Formula & Symmetry & Case & Method & Remark & Result \\
\hline
VWBC & Pm & - & PBEsol+DMFT & - & largest persistent d-electron local moment in the paramagnet 0.151 μ_B; instantaneous d-shell moment (maximum over sites) 1.766 μ_B; mass enhancement factor 1.143 \\
ThZr3N4I4 & I4mm & - & SevenNet-l3i5+D3(BJ) (machine-learned potential) & - & average volume per atom 23 Å³/atom \\
Ba2MgAu4Si3 & P-4m2 & neutral silicon vacancy (VSi) (4-fold site), 40 atoms/cell & DFT-HSE06 & - & DOS within ~0.4 eV of EF 0.364 states/eV per atom \\
Ca2SOCl2 & C2 & - & r2SCAN+D3(BJ) & - & average volume per atom 22 Å³/atom \\
Sn2Te3 & R-3m & phosphorus incorporated on the tellurium sublattice (PTe) (3-fold site), 1/21 substitution & MS-B86bl & doubtful & DOS within ~0.4 eV of EF 0.434 states/eV per atom \\
ZrRhCuIn & - & film, in (110) orientation,, ca. 9 Å thick, outermost copper exchanged for gold & vdW-DF3-opt2 & - & workfunction 4.3 eV \\
CaNbB4 & P6/mmm & (11-20) surface plane, 6.2 Å thick film & SOGGA & doubtful: it includes the strain energy of another functional's geometry & surface energy 3.0 J/m2 \\
triclinic BiTaO4 & - & zirconium incorporated on the bismuth sublattice (ZrBi) (site 2 of 2), 1/4 substitution & DFT-HSE06 & doubtful: it includes the strain energy of another functional's geometry & substitution energy E_sub -4.1 eV \\
NbCo2Te3 & P21/m & sheet, 1 layer & rVV10 & - & formation energy from the elements -0.1 eV per atom \\
In5AsSb4 & Cm & (010) surface, 6.8 Å film & DFT-PBEsol & - & surface energy 0.5 J/m2 \\
La2AlSi & Amm2 & (010) surface, 4.5 Å film & HISS+SOC & - & computed electronic band gap 0.0 eV \\
TiCu2Al & P4mm & - & SOGGA & - & DOS within ~0.4 eV of EF 0.465 states/eV per atom \\
MoSi2-type Au2Al & I4/mmm & (100) surface plane, 8.3 Å thick film & vdW-DF-cx & doubtful: it includes the strain energy of another functional's geometry & surface energy 1.7 J/m2 \\
ScTiGe4 & - & film, in (010) orientation,, ~9 Å thick, indexed on the ordered crystal's axes, outermost Sc replaced by Y & DFT-r2SCAN & - & magnetic moment 0.1 Bohr magnetons per atom \\
TiTaWMo & F-43m & rhenium incorporated on the molybdenum sublattice (ReMo), 1/8 substitution & r2SCAN+rVV10 & - & DOS within ~0.4 eV of EF 1.091 states/eV per atom \\
NpO2 & Fm-3m & (110) surface plane, 5.6 Å thick film & DFT-r2SCAN & - & electron affinity (EA) 2.6 eV \\